{"compound": "α-Al2O3", "system": "point defect Ta_i, charge +1, spin 1, about S6 symmetry, nucleus: Ta with 6 O at 2.15 Å and 2 Al at 2.30 Å, part of the defect and with the most spin", "method": "DFT-HSE06", "remark": "transition-metal guests' couplings missed their lab check; much of the isotropic part may be the PAW potential's error; the PAW potential made test molecules' isotropic parts too large; the orbital term is left out, and may be large; the isotropic part lacks core polarization; in a test radical the isotropic part was over 25% off the all-electron value", "isotropic ¹⁸¹Ta hyperfine coupling a [MHz]": -511}
{"compound": "monoclinic ZrO2", "space_group": "P2_1/c, monoclinic", "system": "(Ta_Zr–Y_Zr) defect complex, charge +1, spin 1/2, about C1 symmetry, nucleus: Ta with 7 O at 1.91 to 2.23 Å, part of the defect, 3.71 Å from the atom with the most spin", "method": "DFT-HSE06", "remark": "transition-metal guests' couplings missed their lab check; the PAW potential made test molecules' isotropic parts too large; the isotropic part lacks core polarization; in a test radical the isotropic part was over 25% off the all-electron value", "isotropic ¹⁸¹Ta hyperfine coupling a [MHz]": -3.02}